1. monoclinic HfO2(010) between TiN(001) electrodes with 3.7 more O per nm², Hf atom (bonded to 5 O at 1.94 to 2.14 Å; 2.0 Å from the defect's centre; 3.2 Å into the monoclinic HfO2(010) from the electrode's outer plane) at an O vacancy (2.0 Å into the monoclinic HfO2(010) from the electrode's outer plane) in a stack: LAK ΔSCF on r²SCAN geometries (remark: atoms' shifts narrowly missed their lab check; one small model of the interface; includes a wider rearrangement of the stack; atoms move off their sites; the defect has rebonded away from its first site; a final state screened by an electron from the metal, up to 1 eV under the poorly screened one; the oxide's binding energies are probably too high) difference of the Hf 4f binding energy from that of gaseous HfF4 (the solid's counted from the Fermi level, and the gas's from the vacuum level) -8.39 eV
2. amorphous HfO2 layer between (001)-oriented Ti3AlC electrodes, Hf atom (bonded to 5 O at 2.05 to 2.15 Å; 2.2 Å from the defect's centre; 2.8 Å into the amorphous HfO2 from the electrode's outer plane) at an O vacancy (1.8 Å into the amorphous HfO2 from the electrode's outer plane) in a stack: r²SCAN ΔSCF (remark: atoms' shifts narrowly missed their lab check; one small model of the interface; the stack's own moments are left out; a final state screened by an electron from the metal, up to 1 eV under the poorly screened one; the oxide's binding energies are probably too high) difference of the Hf 4f binding energy from that of gaseous HfF4 (the solid's counted from the Fermi level, and the gas's from the vacuum level) -8.56 eV
3. amorphous HfO2 between W(110) electrodes with 6.2 more O per nm², Hf atom (bonded to 8 O at 2.09 to 2.38 Å; 3.0 Å into the amorphous HfO2 from the electrode's outer plane) in a stack: PBEsol ΔSCF on r²SCAN geometries (remark: atoms' shifts narrowly missed their lab check; one small model of the interface; the stack has a lower, rebuilt form; a final state screened by an electron from the metal, up to 1 eV under the poorly screened one; the oxide's binding energies are probably too high) difference of the Hf 4f binding energy from that of gaseous HfF4 (the solid's counted from the Fermi level, and the gas's from the vacuum level) -8.19 eV
4. amorphous HfO2 layer between (001)-oriented TaN electrodes, Hf atom (bonded to 6 O at 2.02 to 2.31 Å and 1 N at 2.36 Å; 2.3 Å into the amorphous HfO2 from the electrode's outer plane) in a stack: LAK ΔSCF on r²SCAN geometries (remark: atoms' shifts narrowly missed their lab check; one small model of the interface; a final state screened by an electron from the metal, up to 1 eV under the poorly screened one; the oxide's binding energies are probably too high) difference of the Hf 4f binding energy from that of gaseous HfF4 (the solid's counted from the Fermi level, and the gas's from the vacuum level) -7.96 eV